Calculated properties

Experimentally, NTi (Fm-3m) has a work function of 3.74 eV. With RPBE on rescaled PBEsol geometries, we obtain for a NTi(221) slab (Fm-3m) (Ti-terminated (111) terraces with unreconstructed steps, PBEsol-preferred edge termination at μ halfway between the pure-element limits, least-coordinated atom Ti with 3 neighbours, N-rich by 0.67 atoms per period relative to bulk plus terraces) (remark: not checked against measurements) a work function φ of 3.94 eV. Calculations on (100) cleavage through a layer of substitutional Pd on Cu sites in Cu (Fm-3m) (Pd coverage 3.92 atoms nm⁻² or 1 per 4 primitive 1×1 cells, no net cell charge, cleavage through a 1.79 Å interlayer gap, Pd on the relaxed free surface after separation) with r2SCAN yield a work function φ (of the face with Pd) of 4.72 eV. As measured, V (bcc, Im-3m) has a work function of 4.3 eV (photoelectric emission). Calculations on the (100) surface of V (Im-3m) (16.4 Å slab, relaxed in the 1×1 cell, cut between atomic planes 1.49 Å apart) with r2SCAN (remark: r2SCAN probably overstates the clean faces' magnetism) yield a work function φ of 3.80 eV. With r2SCAN+rVV10, we obtain for the Al(111) surface under 3% biaxial tension a work function φ of 4.02 eV. As measured, Ni (Fm-3m) has a work function of 5.1 eV (measured in UHV). With RPBE on rescaled PBEsol geometries, we obtain for the (243) surface of Ni (Fm-3m) (unreconstructed, vicinal to (111)) (remark: not checked against measurements) a work function φ of 4.51 eV. With r2SCAN, we obtain for cleavage through a sheet of Zn on Ir sites in the (111) plane of Ir (Fm-3m) (3.91 Zn per nm² or 1 per 4 primitive cells of the plane, neutral cell, cut between atomic planes 2.22 Å apart, with Zn on the relaxed surface after cleaving) a work function φ (of the face with Zn) of 5.28 eV. Measurements on Pt (Fm-3m) find a work function of 5.36 eV (average value). Calculations on a Pt(243) slab (Fm-3m) (vicinal to (111), no surface reconstruction) with r2SCAN+rVV10 on rescaled PBEsol geometries (remark: not checked against measurements) yield a work function φ of 5.59 eV.